Computed values

At the DFT (r2SCAN) level, interstitial Sn in amorphous Ni60Nb40 (largest-void insertion with ionic relaxation, mean of the per-site values) (remark: a learned potential made the glass) shows an electrons lost by Sn at the lowest-barrier hop's transition state (Bader analysis) of -0.02 e, a volume enclosed by the zero-flux surfaces around Sn at the lowest-barrier hop's saddle point of 18.1 Å3, a m_Sn at the transition state (TS) of the lowest-barrier hop of 0 μB and a Sn nearest-neighbor distance in the transition state of the easiest hop of 2.43 Å.
According to DFT (r2SCAN), SnO2 (P4_2/mnm) (rutile-type, pulled along [001] with all other stress components at zero) (remark: past the first instability in r2SCAN) has a tensile stress (true) at 22.5% extension of 35.2 GPa, a tensile stress (true) at 25% extension of 35.9 GPa, a tensile stress (true) at 27.5% extension of 36.0 GPa, a tensile stress (true) at 30% extension of 36.0 GPa, a tensile stress (true) at 32.5% extension of 35.6 GPa and a tensile stress (true) at 35% extension of 35.1 GPa.
According to r²SCAN+rVV10, one Br atom on free-standing monolayer h-BN with a four-atom hole (one N and its three neighbours) whose 6 rim atoms each carry one H (at the transition state for passing through) has a deformation energy E_def of the sheet of 1.04 eV and a total magnetic moment of 1 μB.
According to r²SCAN+rVV10, enol-form hfacH on a clean MgO(100) surface (coverage 0.71 per nm², reacted: split into C5HO2F6 (on Mg) and H (on O), 1 O-H bond opened) (remark: not checked against measurements; other products may be lower) has a reactive adsorption energy from the gas (negative if exothermic) of -2.21 eV.
According to r²SCAN+rVV10, the band of the bend of OH bonded to two Hf (the 2nd highest in wavenumber of 3 such; one mode per cell) at the reacting site before the step O-H* + O-HfCl3* → (O)2HfCl2* + HCl (earlier: HfCl4 binds at O-H and loses Cl as HCl; one surface proton had also moved) on OH-terminated monoclinic HfO2(001) (7.6 bridging OH nm⁻²) (slab model with a cell area of 1.1 nm²) (remark: not checked against measurements) has an IR band intensity per simulation cell (electric field along the surface normal) of 0.7 km/mol.
According to hybrid DFT (HSE06), C on O's site next to interstitial Cu in alpha-Al2O3 (R-3c) (charge +1, spin 1, about C1 symmetry, nucleus: Al with 5 O at 1.84 to 2.04 Å and 1 C at 2.02 Å, 2.02 Å from the atom with the most spin) (remark: the isotropic part lacks core polarization) has a ²⁷Al isotropic hyperfine coupling constant of 16.4 MHz and a ²⁷Al anisotropic hyperfine constant b (A∥ = a + 2b) of 2.86 MHz.
According to BEEF-vdW on rescaled rev-vdW-DF2 geometries, outward diffusion of F at the Ni/Si-terminated NiSi(010) surface (axes b < a < c, 1.7 F atoms/nm², from its most stable site up to 2.15 Å deep to that on the surface) (remark: not checked against measurements; metastable, as a structure with a displaced host atom lies lower; the saddle leads to a state with a displaced host atom; not the effective barrier, as the route passes a lower minimum that would trap the atom) has an energy of the saddle point relative to the starting site, without zero-point energy of -0.02 eV.
At the rev-vdW-DF2 level, the reaction 1/14 Mo5Si3(s) + Si2Cl6(g) → 5/14 MoSi2(s) + 3/2 SiCl4(g) (remark: not checked against measurements) shows an E_elec(products) − E_elec(reactants) of -0.37 eV, a Gibbs free energy change at 200 °C for gaseous reactants and products each at 1 bar of -0.63 eV, a Gibbs free energy change at 300 °C for gaseous reactants and products each at 1 bar of -0.67 eV and a Gibbs free energy change at 400 °C for gaseous reactants and products each at 1 bar of -0.71 eV.
According to PBEsol ΔSCF on r²SCAN+rVV10 geometries, a C atom (bonded to H, 2 C and Ru, and to W of the surface) of intact adsorbed (benzene)(1,3-cyclohexadiene)ruthenium on clean W(110) surface (θ = 0.88 nm⁻²) (remark: its lab check passed, but had no case like this; partly dissociated, with a bond stretched by over 18%) has a C 1s binding energy (referenced to the Fermi level, calibrated to one measured line) of 284.58 eV.
At the HSE06 ΔSCF on r²SCAN geometries level, an O atom (neighbours Zn at 1.92 Å (which has 4 O), Zn at 1.94 Å (5 O), In at 2.12 Å (5 O), In at 2.23 Å (6 O)) in amorphous In-Zn-O with In:Zn = 1:3 (pristine, quenched model 7) (remark: not checked against measurements; a learned potential made the glass) shows an O 1s core-level binding energy shift relative to the O average in the defect-free film of 0.18 eV.
At the RPBE//rev-vdW-DF2 level, CH2CHCH_ads → CHCHCH_ads + H_ads on silicon-terminated Mo5Si3(110) (remark: not checked against measurements) shows a reaction energy with each species adsorbed separately of -0.04 eV.
According to B3LYP-D4/C-PCM with no outer waters, [Hf(C2H3O2)2(H2O)4]2+ in water (dodecahedral, singlet, ligand bound by 4 carboxyl O; ligand, in any protonation state: acetate) has a Hf–O(carboxy) bond length, shortest of 2.209 Å, a maximum bond length d(Hf–O) to the ligand's carboxyl oxygen of 2.237 Å, a shortest Hf–OH2 bond length of 2.194 Å and a greatest hafnium–oxygen bond length to an aqua ligand of 2.239 Å.
According to r²SCAN with a full core hole, a random O atom in amorphous In-Ga-Zn oxide (In:Ga:Zn = 10:1:1) (defect-free) (remark: such values missed their lab check; a learned potential made the glass) has an O K-edge XAS centroid (528–548 eV, 1 eV broadening, calibrated to the measured ZnO peak), averaged over the 6 sites bonded to 3 In and 1 Zn of 538.29 eV and a site-averaged O K-edge XANES centroid for O coordinated by 4 In (19 sites, range 528–548 eV, broadening 1 eV, aligned to the experimental ZnO peak) of 538.22 eV.
At the harmonic transition-state theory on rev-vdW-DF2 level, the elementary step CH2C(C)CH2* → CH2C(C)CH* + H* on the Al/Cu-terminated η2-CuAl(001) surface, with cell axes ordered b < c < a (remark: this method missed its lab check on barriers) shows a decadic logarithm of the forward rate coefficient in s⁻¹ at 200 °C of -5.4, a decadic logarithm of the forward rate coefficient in s⁻¹ at 300 °C of -2.1, a decadic logarithm of the forward rate coefficient in s⁻¹ at 400 °C of 0.2 and a base-10 logarithm of the per-site reverse rate constant in s⁻¹ at 300 °C and unit coverages of 6.9.
According to binary-encounter-Bethe (BEB) theory on G0W0 levels//ωB97X-D3(BJ), gaseous GaMe2Br (name: bromodimethylgallium) (remark: not checked against measurements) has an electron ionization (EI) cross-section peak energy of 68 eV.
According to r²SCAN with semicore states, an O atom (bonded to 2 In and 1 Ga at 1.80 to 2.13 Å) in amorphous multicomponent oxide with In, Ga and Zn cations in a mole ratio of 1:3:2 (pristine, quenched model 6) (remark: such values missed their lab check; a learned potential made the glass) has a ¹⁷O NMR quadrupolar coupling parameter C_Q of 4.12 MHz.